BaSr3CaO5 in Cm
functional: HSEsol+SOC
remark: doubtful: the cell and its end members may not have kept one structure
Sr4CaO5–Ba4CaO5 mixing energy (I4/m endmembers as reference): 18.78 meV atom⁻¹